First-principles data

Q: What does DFT (PBEsol) give for an isolated sheet of CuTe2Cl?
A: The VBM depth below vacuum is 5.07 eV.

Q: What does DFT (PBE) give for ScNbH2 (Pmmm) (uniaxial strain ε = +0.8% along [100])?
A: The distance from Nb to its farthest first-shell neighbor is 1.931 angstrom and the mean lateral strain ε_lat is -0.173 %.

Q: What does DFT (PBEsol) give for Cd5ZnS5Se (P31m) (remark: doubtful)?
A: The relative permittivity εr (electronic contribution, averaged over directions) is 6.488 and the directionally averaged long-wavelength refractive index is 2.547.

Q: What does DFT (PBEsol) give for Pb2ZrSnO6 (Fm-3m)?
A: The calculated density is 8.634 g/cm³, the average distance from each atom to its closest neighbor is 2.217 angstrom, the lattice parameter a is 8.214 angstrom and the average Pb-site bond length (12 nearest neighbors) is 2.904 angstrom.

Task: estimate the r²SCAN+D3(BJ) result for NbW3S8 (Cm) (uniaxial strain ε = -2% along [010]).
Answer: V/N 17.8 A^3/atom

Q: What does PBE+U give for AgFeZrO4 (Pnma)?
A: The E_form is -2.27 eV/atom.

When unstrained ZnSe (zincblende, F-43m) is measured, the static permittivity is 9.2.
Q: What does DFT (PBE) give for zinc-blende ZnSe (F-43m) (-3% biaxial strain in the (001) plane) (remark: doubtful)?
A: The static dielectric constant is 10.5.

Q: What does revPBE+D3(BJ) give for GeF2 (Pnma) (-1.5% biaxial strain in the (001) plane)?
A: The reciprocal of the direction-averaged inverse hole effective mass is 4.767 m_0.

Q: What does PBE+U give for Ca2RuCrO6 (P4/mmm)?
A: The V/N is 11.8 A^3/atom.

Q: What does SevenNet-0 (machine-learned potential) give for ordered IrGe0.25Si0.75 (R3)?
A: The V/N is 14.0 A^3/atom.

In the lab, LuAlO3 (perovskite, Pnma) shows a density of 8.34 g/cm³ (single crystal).
Task: estimate the DFT (PBE) result for LuAP (R32).
Answer: calculated density 7.354 g/cm³, average distance from each atom to its closest neighbor 2.012 angstrom, lattice parameter a 5.297 angstrom, lattice parameter c 13.94 angstrom and average Lu-site bond length (6 nearest neighbors) 2.234 angstrom

Q: What does DFT (PBEsol) give for Hf3Nb2C5 (R-3m) (P = 10 GPa)?
A: The N(E) within ~0.2 eV of EF is 0.283 states/eV per atom.